We ran HSE06 on Sr3GaN3 (P63/m) and found that its computed min. direct gap is 1.53 eV.
We ran HSE06 on monazite-type BiPO4 and found that its computed min. direct gap is 5.42 eV.